{"compound": "ZrSc6Y", "space_group": "P-6m2", "method": "DFT-r2SCAN", "nearest-neighbour spacing d(Sc–Sc) [Å]": 3.26, "first-neighbor distance r(Sc–Zr) [Å]": 3.27, "first-neighbor distance r(Y–Sc) [Å]": 3.31}
{"compound": "C9H5O5Re", "space_group": "P-1", "method": "DFT-HSE06", "calculated bandgap energy [eV]": 4.30}
{"compound": "NaZn2HP2O8", "space_group": "P-1", "method": "DFT-r2SCAN", "stiffness matrix element C45 [GPa]": 3.9, "stiffness matrix element C46 [GPa]": 6.3, "stiffness matrix element C56 [GPa]": 1.2}
{"compound": "Co2ZnCaF8", "space_group": "Cmmm", "method": "r2SCAN+U", "formation energy from the elements [eV per atom]": -2.86}
{"compound": "Zn2Au5Ag5", "space_group": "C2/m", "method": "DFT-r2SCAN", "calculated bandgap energy [eV]": 0.00}
{"compound": "Au2PdSr5", "space_group": "I4/mcm", "method": "DFT-r2SCAN", "average Sr Bader charge [e]": 1.19, "average Pd Bader charge [e]": -2.40, "average Au Bader charge [e]": -1.70}
{"compound": "BaCdGeS4", "space_group": "Fdd2", "method": "r2SCAN+rVV10", "number of 4p electrons per germanium atom in filled states": 2.2, "number of 3p electrons per sulfur atom in filled states": 4.9, "centroid of the occupied S 3p PDOS (E_VBM = 0) [eV]": -1.56}
{"compound": "PuNpO5", "space_group": "C2/c", "method": "DFT-r2SCAN", "magnetic moment [Bohr magnetons per atom]": 0.71}
{"compound": "KIrO3", "space_group": "Pn-3", "method": "DFT-HSE06", "calculated bandgap energy [eV]": 0.90}
{"compound": "IrCaGe2", "space_group": "Cmcm", "method": "DFT-r2SCAN", "shear modulus [GPa]": 37.7, "modulus of elasticity [GPa]": 97.2, "Poisson's ratio (μ)": 0.29, "ρ_calc [g/cc]": 8.24, "hydrostatic bulk modulus [GPa]": 67.9, "A^U": 1.5}
{"compound": "TiTaB4", "space_group": "P6/mmm", "method": "DFT-r2SCAN", "B_0 [GPa]": 288}
{"compound": "C36H30Br2MnO2P2", "space_group": "P1", "method": "r2SCAN+rVV10 shifted to the HSE06 gap", "static refractive index n(0)": 1.75, "electronic dielectric constant": 3.06, "index of refraction at 589 nm": 1.79, "double refraction at long wavelengths": 0.071, "birefringence Δn at 589 nm": 0.078, "V-number": 27}
{"compound": "NpSc2Tl2S6", "space_group": "C2/m", "method": "r2SCAN+rVV10", "formation energy relative to the convex hull [meV atom⁻¹]": 22, "energy of cohesion [eV per atom]": 4.97, "ρ_calc [g/cc]": 5.44, "SOC-corrected formation energy [eV per atom]": -1.622}
{"compound": "Pt3Zr2Si4", "space_group": "Cmce", "method": "DFT-r2SCAN", "electric field gradient V_zz at Zr [×10²¹ V/m²]": -7.73, "Zr quadrupolar asymmetry parameter η_Q": 0.61, "absolute value of eQV_zz/h at the zirconium nucleus [MHz]": 32.9, "highest pure quadrupole resonance frequency of zirconium [MHz]": 9.28}
{"compound": "PdRhFe2", "space_group": "P4/mmm", "method": "DFT-r2SCAN", "shear modulus [GPa]": 71.6, "modulus of elasticity [GPa]": 191, "Poisson's ratio (μ)": 0.33, "ρ_calc [g/cc]": 9.74, "hydrostatic bulk modulus [GPa]": 189, "A^U": 0.58}
{"compound": "ScY", "space_group": "Pmma", "method": "DFT-r2SCAN", "electric field gradient V_zz at Y [×10²¹ V/m²]": -0.91, "Y quadrupolar asymmetry parameter η_Q": 0.46, "electric field gradient V_zz at Sc [×10²¹ V/m²]": -0.03}